First-principles data

Formula & Space group & Case & Functional & Remark & Largest spin moment on one atom [μB] \\
\hline
RbBeF$_3$ & P2$_1$2$_1$2$_1$ & neutral hydrogen in an interstitial position, 40-atom supercell & DFT (r2SCAN) & doubtful: two programs disagree under PBEsol & 0.803 \\
orthorhombic Ga2MnWO8 & Cmmm & - & DFT (r2SCAN) & - & 2.603 \\
mcbirneyite (Cu$_3$V$_2$O$_8$) & - & - & DFT-LDA & - & 0.590 \\
Ag$_4$Cd$_8$Tl$_4$S$_{15}$Cl & Cm & - & TM & doubtful & 0.022 \\
BaCrSeO$_6$ & C2 & - & PBEsol+U & - & 2.031 \\
Ba$_2$UMnO$_6$ & Fm$\bar{3}$m & - & DFT (r2SCAN) & - & 4.287 \\
Mn$_2$IrN & P$\bar{6}$m2 & (11$\bar{2}$0)-oriented surface, film 9.2 angstroms in thickness & HSEsol & - & 3.785 \\
Cs2Mn3Se4 & Ibam & - & DFT (r2SCAN) & not the ground state & 4.507 \\